[PBEsol] monoclinic Pt3CdAg (P2/m): bulk elastic modulus = 205 GPa
[PBEsol] orthorhombic InBP2 (Pmc21): bulk elastic modulus = 100 GPa
[HSE06] ZrZnIn2 (P4/mmm): bulk elastic modulus = 92 GPa
[PET-MAD-S 1.6 (machine-learned potential)] trigonal Ga6P3As2Sb (P3m1): bulk elastic modulus = 68 GPa
[rVV10] tetragonal BaMnSi (P4/nmm): bulk elastic modulus = 30 GPa
[WC] rhombohedral LaInS2 (R-3m): bulk elastic modulus = 47 GPa
[PBEsol] orthorhombic La2AlSi2 (Immm): bulk elastic modulus = 76 GPa
[PBEsol] NbTiSi (Fmmm): bulk elastic modulus = 175 GPa
[PBEsol] orthorhombic Sr2Pd3 (Immm): bulk elastic modulus = 71 GPa
[SevenNet-l3i5 (machine-learned potential)] rhombohedral SrLa2ZrO6 (R-3): bulk elastic modulus = 92 GPa
[PBEsol] monoclinic ordered Ba0.5Sr0.5MoO4 (Pm): bulk elastic modulus = 44 GPa
[PBEsol] rhombohedral Mg2Cu3Ge (R-3m): bulk elastic modulus = 102 GPa
[PBEsol] triclinic ZnInGaS3Te (P1): bulk elastic modulus = 40 GPa
[SevenNet-l3i5 (machine-learned potential)] orthorhombic ZrTi5AgIn (Pmm2): bulk elastic modulus = 109 GPa
[PBEsol] orthorhombic In3Ga2Sb3Te3 (Pmm2): bulk elastic modulus = 28 GPa
[PBEsol] tetragonal ordered Ta0.5Nb0.5Ru (P4/mmm): bulk elastic modulus = 256 GPa